[SCAN] ordered Hf0.5Zr0.5O2 (Pc), (001)-plane biaxial strain: +0.8%: calculated minimum vertical band gap = 4.617 eV